1. cubic cesium tin bromide, -0.5% biaxial strain in the (110) plane: DFT (LDA) average volume per atom 37.1 A^3/atom
2. TaW [Cmmm], +1.2% biaxial strain in the (001) plane: EAM (force field) average volume per atom 17.0 A^3/atom
3. ilmenite-type magnesium metastannate: DFT (LDA) average volume per atom 11.0 A^3/atom
4. FeAuK₂H₆ [P4/mmm]: DFT-PBE average volume per atom 12.5 A^3/atom